Calculated properties

## Pb$_5$S$_2$Se$_2$Te (space group No. 107), I4mm ordered phase, 20% dissimilar pairs
PET-OMAD-S (machine-learned potential) results
total energy minus that of the I4mm configuration in which 60% of pairs are unlike: 0.133 meV/atom